Computed values

crystal & symmetry & system & functional & result \\
\hline
Ni$_4$GeSi & Pmc2$_1$ & -0.8% isotropic strain within the (100) plane & PBEsol & mean density of states in a window of roughly ±0.4 eV centred on E$_F$ 0.435 states/eV per atom; strain energy E$_s$ 1.289 meV per atom; direction-averaged in-plane stress σ$_{ip}$ (positive for tension) -2.326 GPa \\
TiVO4 & I-4m2 & +0.5% uniaxial strain along [001] & CHGNet 0.3.0 (machine-learned potential) & V/N 11.7 A^3/atom \\